DFT results

V2MnAl in Immm | DFT (r2SCAN) | logarithmic volume derivative of the magnetic moment: 2.65 | bulk modulus B: 95.1 GPa
LaCrAl11 in C2/m | DFT (r2SCAN) | logarithmic volume derivative of the magnetic moment: 1.95 | bulk modulus B: 82.8 GPa
orthorhombic perovskite CaCoO3 in Pnma | r2SCAN+U | logarithmic volume derivative of the magnetic moment: 0.39 | bulk modulus B: 118 GPa
NiRh2Se4 in C2/m | DFT (r2SCAN) | logarithmic volume derivative of the magnetic moment: 2.03 | bulk modulus B: 73.3 GPa
FeCoSi in P-62m | DFT (r2SCAN) | logarithmic volume derivative of the magnetic moment: 0.61 | bulk modulus B: 203 GPa
EuPd3 in Pm-3m | DFT (r2SCAN) | logarithmic volume derivative of the magnetic moment: 0.11 | bulk modulus B: 113 GPa
SrRh2Cu4 in I4/mmm | DFT (r2SCAN) | logarithmic volume derivative of the magnetic moment: 1.62 | bulk modulus B: 128 GPa
NaSr3RhO6 in R-3c | DFT (r2SCAN) | logarithmic volume derivative of the magnetic moment: 0.08 | bulk modulus B: 103 GPa
VNi9Ga2 in P4/mmm | DFT (r2SCAN) | logarithmic volume derivative of the magnetic moment: 1.87 | bulk modulus B: 216 GPa
MnZnAl2 in I-4m2 | DFT (r2SCAN) | logarithmic volume derivative of the magnetic moment: 1.31 | bulk modulus B: 97.4 GPa
TiMn2B4 in Immm | DFT (r2SCAN) | logarithmic volume derivative of the magnetic moment: 1.35 | bulk modulus B: 238 GPa
Ti2Mn2Ir2ZnAl in P-4m2 | DFT (r2SCAN) | logarithmic volume derivative of the magnetic moment: 0.82 | bulk modulus B: 165 GPa